First-principles data

ordered Sn<sub>0.25</sub>Ge<sub>0.75</sub>Te (space group Pmmm, No. 47), pressurized to 2 GPa
functional: DFT (PBEsol)
average volume per atom: 26.2 A^3/atom

V<sub>3</sub>Ru<sub>2</sub> (space group C2/c, No. 15), at the lattice parameters of V<sub>3</sub>Co<sub>2</sub>
functional: r2SCAN meta-GGA
average nearest-neighbour interatomic distance: 2.373 angstrom
mean bond length between the Ru site and its 12 nearest neighbours: 2.610 angstrom